DFT results

r2SCAN with HSE06 band edges gives a native Zn interstitial (Zn_i) in HgS3Zn2 [Fdd2] (defect formation energy minimized over growth conditions) a defect formation energy of the +2 charge state for EF at the valence band edge of -0.28 eV and a defect formation energy of the 0 charge state for EF at the valence band edge of 3.72 eV.